formation of the Mo(NH2)2⁺/NH2⁻ ion pair in electron collisions with free Mo(NH2)3 molecules by PBE0-D3(BJ)//ωB97X-D3(BJ) (remark: not checked against measurements) -> thermochemical threshold at 0 K 9.80 eV
dissociative attachment process e + SiHClBrI → Br + SiHClI⁻ in the gas phase by B2GP-PLYP-D3(BJ)//ωB97X-D3(BJ) (remark: not checked against measurements) -> thermochemical threshold at 0 K 1.31 eV
reaction RuH(CO)2(g) + e⁻ → RuH(CO)⁻(g) + CO⁺(g) + e⁻ by CCSD(T)//ωB97X-D3(BJ) (remark: not checked against measurements; a ground state's spin is unsure) -> thermochemical threshold at 0 K 14.45 eV
gas-phase dissociative ionization e⁻ + SH(NEt2) → S(NEt2)⁺ + H + 2 e⁻ by r²SCAN-D4//ωB97X-D3(BJ) (remark: not checked against measurements) -> thermochemical threshold at 0 K 10.22 eV